## WS2 monolayer on a polar CuInP2S6 monolayer, 2×2 on 1×1 cells, the polar layer strained to fit, as the polar layer's dipole switches from away from WS2 to toward it
HSE06-D3(BJ) on r2SCAN+rVV10 geometries results
remark: not checked against measurements
change in electrostatic potential discontinuity (vacuum above the slab minus vacuum below it): 1.016 V